Calculated properties

compound, symmetry, system, theory, result
BaNCTeCl, P2_1/m, "(100) biaxial strain, ε = +2.4%", DFT (PBE), "energy relative to the unstrained cell 2.424 meV/atom; mean in-plane stress, positive in tension 0.618 GPa"
Ag3Au2InSn2, Pm, uniaxial strain ε = -1.6% along [001], r2SCAN meta-GGA, longest distance from Ag to its first shell of neighbours 3.310 Å; mean transverse strain 0.661 %